Q: What does HSEsol give for Ca2Ga2O5 (space group Ima2) (-2.4% uniaxial strain along [010])?
A: The calculated band-gap energy is 4.0 eV.

Q: What does HISS give for CuNiO2 (space group Pmmm) (+0.5% uniaxial strain along [010])?
A: The calculated band-gap energy is 0.0 eV.
Experimentally, CuNiO2 (phase not stated) has a band gap of 2.4 eV (sol-gel film on p-Si).

Task: estimate the PBEsol+SOC result for Nd1 Pd2 Sn2 (space group I4/mmm, no. 139) (-1% [100] uniaxial strain).
Answer: calculated band-gap energy 0.0 eV

Q: What does HISS give for UPt4B (space group P6/mmm) (+1% biaxial strain in the (11-20) plane)?
A: The calculated band-gap energy is 0.0 eV.

Q: What does DFT-HSE06 give for W3VCrN5 (space group R3m) (on the lattice of Nb3VCrN5)?
A: The calculated band-gap energy is 0.0 eV.

Q: What does PBEsol+SOC give for C1 Pb1 Tm3 (space group Pm-3m, no. 221)?
A: The calculated band-gap energy is 0.0 eV.

Q: What does DFT-HSE06 give for NiPt (space group P2/m) (+3% uniaxial strain along [001])?
A: The calculated band-gap energy is 0.0 eV.
In experiments on unstrained Pt0.5Ni0.5 (alloy, disordered fcc, Fm-3m), the band gap is 0 eV (a metal, no gap).

Q: What does DFT-r2SCAN give for Ge1 O6 Si1 Sn1 (space group P1, no. 1) ((010) in-plane biaxial strain of +2.4%)?
A: The calculated band-gap energy is 3.7 eV.

Task: estimate the DFT-PBEsol result for Cr1 F6 Ga1 (space group R-3, no. 148) (using the CrAlF6 cell parameters).
Answer: calculated band-gap energy 1.8 eV

Q: What does WC give for F5 Lu1 Mg1 (space group C2/c, no. 15)?
A: The calculated band-gap energy is 6.9 eV.

Task: estimate the GLLB-SC result for In2Ge2O7 (space group Fd-3m) (+1.5% biaxial strain in the (111) plane).
Answer: calculated band-gap energy 3.3 eV
As measured, unstrained In2Ge2O7 (C2/m) has a band gap of 4.43 eV.

Task: estimate the PBEsol+SOC result for Ca2 Pt1 (space group R-3m, no. 166) (using the Ba2Pt cell parameters).
Answer: calculated band-gap energy 0.0 eV

Q: What does M08-SO give for cubic Bi2Sn2O7 (-2% [110] uniaxial strain)?
A: The calculated band-gap energy is 6.2 eV.
As measured, unstrained Bi2Sn2O7 (phase not stated) has an optical gap of 2.79 eV (powder, direct-transition Tauc plot, UV-vis diffuse reflectance).

Task: estimate the DFT-HSE06 result for S1 Se1 Te8 Zn10 (space group C222, no. 21).
Answer: calculated band-gap energy 2.2 eV

Q: What does SCAN give for Sn4S2OSe3Te2 (space group Pm) (+2.4% biaxial strain in the (001) plane)?
A: The calculated band-gap energy is 0.0 eV.

Task: estimate the SCAN+rVV10 result for O1 Sc2 (space group P-3m1, no. 164).
Answer: calculated band-gap energy 0.0 eV